o-Hf0.5Zr0.5O2(100) on a-SiO2, O vacancy with added Cl (charge -1; 0.1 Å into the amorphous SiO2 from the interface; nearest its centre are Cl at 0.0 Å, Hf at 2.5 Å and Zr at 2.5 Å) in a stack by PBEsol on HSE06 geometries (remark: atoms' shifts narrowly missed their lab check; one small model of the interface; the alloy is an ordered stand-in; includes a wider rearrangement of the stack; atoms move off their sites) → defect-induced Hf 4f BE shift in the initial-state approximation (one atom, 2.5 Å from the defect center) -0.37 eV, defect-induced Zr 3d BE shift in the initial-state approximation (one atom, 2.5 Å from the defect center) -0.23 eV, defect-induced O 1s BE shift in the initial-state approximation (one atom, 2.6 Å from the defect center) -0.36 eV, defect-induced O 1s BE shift in the initial-state approximation (one atom, 2.7 Å from the defect center) -0.57 eV, defect-induced O 1s BE shift in the initial-state approximation (one atom, 2.8 Å from the defect center) -0.38 eV, defect-induced O 1s BE shift in the initial-state approximation (one atom, 2.9 Å from the defect center) -1.68 eV
orthorhombic Hf0.5Zr0.5O2 between TiN(111) electrodes with 5.6 more O per nm², Si on Ti's site (in the electrode's outer plane that the polarization points towards; nearest its centre are Si at 0.0 Å, N at 1.8 Å and O at 1.8 Å) in a stack by PBEsol on r2SCAN geometries (remark: atoms' shifts narrowly missed their lab check; one small model of the interface; the oxide has a head-to-head domain wall) → defect-induced Hf 4f BE shift in the initial-state approximation (one atom, 3.3 Å from the defect center) 0.10 eV
Hf0.5Zr0.5O2/SiO2 on Si(001), interstitial H (charge -1; 1.8 Å into the amorphous SiO2 from the SiO2/Hf0.5Zr0.5O2 interface nearest the channel's lower face; nearest its centre are H at 0.0 Å, Hf at 1.9 Å and O at 2.6 Å) in a stack by PBEsol on HSE06 geometries (remark: atoms' shifts narrowly missed their lab check; one small model of the interface) → defect-induced Hf 4f BE shift in the initial-state approximation (one atom, 3.9 Å from the defect center) -0.20 eV, defect-induced Si 2p BE shift in the initial-state approximation (one atom, 3.9 Å from the defect center) -0.25 eV
HfO2/SiO2 on Si(001), O vacancy (charge +2; 2.6 Å into the amorphous SiO2 from the SiO2/HfO2 interface nearest the channel's lower face; nearest its centre are Hf at 2.3 Å, O at 2.6 Å and O at 2.6 Å) in a stack by PBEsol on HSE06 geometries (remark: atoms' shifts narrowly missed their lab check; one small model of the interface; includes a wider rearrangement of the stack; atoms move off their sites) → defect-induced Hf 4f BE shift in the initial-state approximation (one atom, 2.3 Å from the defect center) 0.74 eV, initial-state ΔBE(O 1s) due to the defect (single atom, lower ΔBE of 2 site types 2.6 Å from defect center) 0.52 eV, defect-induced O 1s BE shift without final-state effects (one atom 2.6 Å from the defect center, higher signed value of the 2 site types there) 0.80 eV, initial-state ΔBE(O 1s) due to the defect (single atom, lower ΔBE of 2 site types 2.7 Å from defect center) 0.35 eV, defect-induced O 1s BE shift without final-state effects (one atom 2.7 Å from the defect center, higher signed value of the 2 site types there) 0.89 eV, defect-induced O 1s BE shift in the initial-state approximation (one atom, 3.0 Å from the defect center) 0.56 eV